Computed values

compound; case; theory; remark; electron barrier from the Fermi level to the oxide's CBM [eV]
stack of amorphous HfO2 between TiN(111) electrodes with 5.2 extra O atoms/nm²; the stack's interface 1; HSE; "one small model of the interface; run without spin; this method failed its lab check"; 0.58